crystal; space group; theory; formation energy [eV per atom]; experimental value
PtNi2V; No. 119; r²SCAN; -0.38; -
InSrGe; No. 62; r²SCAN; -0.56; -
Ag2CeCaCl8; No. 10; r²SCAN+rVV10; -1.85; -
Ga2Pt2Sr; No. 139; r²SCAN; -0.87; -
UCoTlSe3; No. 63; r²SCAN+rVV10; -0.94; -
Ir2VTi; No. 38; r²SCAN; -0.78; -
Ra2H2S; No. 164; r²SCAN+rVV10; -1.22; -
MoCs3Se3; No. 12; r²SCAN+rVV10; -1.12; -
HgAgCa2F8; No. 2; r²SCAN; -2.84; -
Ce3NaRb4Se8; No. 166; r²SCAN+rVV10; -1.77; -
Mn2CeBa3O9; No. 164; r²SCAN+U; -2.81; -
C8H16FeN4Na2O4S2; P21/c; r²SCAN+rVV10; -0.41; -
MoW2Se2S4; No. 156; r²SCAN+rVV10; -0.82; -
Ag3Cu2Pd7; No. 69; r²SCAN; -0.04; -
manganic sulfate; No. 148; r²SCAN+U; -1.66; Mn2(SO4)3 (phase not stated): formation enthalpy -635 kcal/mol (298 K)
MnTaTi; No. 74; r²SCAN; 0.03; -
VNa2F5; No. 15; r²SCAN+U; -3.14; -
SrLaAuTe2S; Cmcm; r²SCAN+rVV10; -1.57; -
CaCu2AgAs2; P-3m1; r²SCAN; -0.42; -
Zn8PdIr2; No. 65; r²SCAN; -0.23; -
C11H11ClN2O4; No. 4; r²SCAN+rVV10; -0.33; -
IrRh4Mo; No. 65; r²SCAN; -0.21; -
Pu2CeRb3O9; No. 8; r²SCAN; -2.77; -
C14H10N2O; No. 2; r²SCAN+rVV10; -0.07; -
RhTi3P2; No. 115; r²SCAN; -1.14; -
C10H13NO; No. 1; r²SCAN+rVV10; -0.19; -
Cs5Eu2F13; C2/m; r²SCAN; -3.10; -
InZnBa4; No. 123; r²SCAN+rVV10; -0.28; -
Pu2NiCsS4; No. 63; r²SCAN; -1.72; -
AuCaF4; No. 140; r²SCAN; -2.62; -
In8PtY2; No. 123; r²SCAN; -0.54; -
RhCo2Y5; No. 140; r²SCAN; -0.27; -